crystal, space group, system, functional, result, lab value
NbCo5, Cmmm, on the lattice of NbIr5, r2SCAN, density of states within about 0.2 eV of the Fermi level 0.967 states/eV per atom; spin polarisation near the Fermi level -10.62 %; largest spin moment on one atom 1.929 μB, -
InAl3As4, I4/mmm, -, AM05, calculated band gap 0.00 eV, -
CsKCd2SPo2, Cm, -, HSE06, volume 37.9 Å³ per atom, -
ScLaNi4, "F-43m, #216", -, PBEsol+DMFT, largest lasting moment of a d shell in the paramagnet 0.033 μB; largest instantaneous moment of a d shell 1.023 μB; mass enhancement of the quasiparticles 1.263, -
IrAl, Pm, -, HSE06, volume 14.1 Å³ per atom, -
TiMoS3Se, "Cm, #8", -, r2SCAN+rVV10, density of states within about 0.2 eV of the Fermi level 0.544 states/eV per atom, -
InGeTe3, "R-3, #148", -, LDA, bulk modulus 29 GPa, -
Bi2GeO5, Cmc21, +0.75% biaxial strain in the (100) plane, HSE06, calculated band gap 3.71 eV, "Bi2GeO5 (orthorhombic, Cmc21): optical gap = 3.35 eV (powder, nanostructure, from absorption edge near 370 nm, nanosheet microflowers, UV-vis diffuse reflectance)"